DFT results

| Crystal | Symmetry | System | Theory | Calculated VBM–CBM gap [eV] |
|---|---|---|---|---|
| Al4As4BSb | Imm2 | under 6 GPa | HSE06 hybrid DFT | 1.56 |